At the rev-vdW-DF2 level, the reaction Ni(dmap)* + H* → Ni* + Hdmap* on Al-terminated NiAl(100) (Hdmap: 1-dimethylamino-2-propanol, dmap: 1-dimethylamino-2-propoxide) (remark: this method puts whole depositions too far uphill) shows a ΔE_rxn (species adsorbed separately) of 1.76 eV.

At the r2SCAN+rVV10 level, the reaction 2 N (adatoms) → N2(g) (desorption of a group V dimer) at two adatoms in neighbouring hollows (bare N and bare N) on clean GaN(0001) with N adatoms, strained by −3.0% in its plane (not counting the cost of moving one adatom there from the 2×2 pattern, 0.99 nm² cell) (remark: not checked against measurements) shows a ΔE_rxn (separated products) of 0.16 eV.